First-principles data

HfTa4Ir5 (110) surface [P4/mmm, No. 123], 8.1 Å thick layer by PBEsol → density of states within about 0.2 eV of the Fermi energy 0.853 states/eV per atom
Ti2TaAl9 (100) surface [C2/m, No. 12], 13.7 Å thick layer by PBEsol → density of states within about 0.2 eV of the Fermi energy 0.572 states/eV per atom
Ti2Ni3Cu3 (10-10) surface [R32, No. 155], 5.9 Å thick layer by r²SCAN → density of states within about 0.2 eV of the Fermi energy 0.769 states/eV per atom
CoAuIn [P3m1], (11-20) surface, 8.9 Å film by vdW-DF-cx → density of states within about 0.2 eV of the Fermi energy 0.880 states/eV per atom, degree of spin polarisation around EF -47.90 %, maximum atom-resolved spin moment 1.558 Bohr magnetons
BaPtAuBi2 [P21/m, No. 11] by LDA → density of states within about 0.2 eV of the Fermi energy 0.380 states/eV per atom
PdNiCu2 (11-20) surface [R-3m, No. 166], 5.2 Å thick layer by HSEsol → density of states within about 0.2 eV of the Fermi energy 0.215 states/eV per atom, degree of spin polarisation around EF 9.78 %, maximum atom-resolved spin moment 1.093 Bohr magnetons
Ti3W4 (0001) surface [R-3m, No. 166], 12.7 Å thick layer by WC → density of states within about 0.2 eV of the Fermi energy 0.975 states/eV per atom
Nb5Pd4As4 [I4/m], (110) surface, 22.2 Å film by vdW-DF2 → density of states within about 0.2 eV of the Fermi energy 0.478 states/eV per atom
La3Pd2Ag (11-20) surface [R-3c, No. 167], 3.8 Å thick layer by PBEsol (remark: doubtful: the cell's symmetry or starting geometry may have kept it from a lower structure) → density of states within about 0.2 eV of the Fermi energy 0.930 states/eV per atom
LaPd4In2 (101) surface [I4/mmm, No. 139], 8.7 Å thick layer by PBEsol → density of states within about 0.2 eV of the Fermi energy 0.495 states/eV per atom
PtNi4Cu4 (110) surface [I4/mmm, No. 139], 10.7 Å thick layer by rVV10 → density of states within about 0.2 eV of the Fermi energy 1.329 states/eV per atom
Ru3CuAl2 [P-3m1, No. 164] by PBEsol → density of states within about 0.2 eV of the Fermi energy 1.073 states/eV per atom, GH 107.2 GPa, aggregate Young's modulus Y (VRH) 278.0 GPa, second-order elastic constant C11 407.9 GPa, second-order elastic constant C12 156.1 GPa, second-order elastic constant C13 117.3 GPa
NbCuAl [I4mm, No. 107] by MS1 → density of states within about 0.2 eV of the Fermi energy 0.410 states/eV per atom, mean Fermi velocity ⟨vF⟩ 5.003 10⁵ m/s
Mg2PtAl (11-20) surface [P63/mmc, No. 194], 10.9 Å thick layer by optPBE-vdW → density of states within about 0.2 eV of the Fermi energy 0.462 states/eV per atom
Ag2GaAl4 [R-3m], (11-20) surface, 7.5 Å film by r2SCAN+D3(BJ) (remark: doubtful) → density of states within about 0.2 eV of the Fermi energy 0.298 states/eV per atom
Hf2AlB6 (10-10) surface [P6/mmm, No. 191], 13.9 Å thick layer by HSE06 → density of states within about 0.2 eV of the Fermi energy 0.235 states/eV per atom